According to DD-RSH-CAM, an Au-on-Ge substitution (Au_Ge) in zincblende Ge0.5Si0.5 has a shortest Au–Si bond length, q = -2 of 2.34 angstrom and a magnitude of the Au displacement from its lattice site for defect charge -2 of 0.05 angstrom.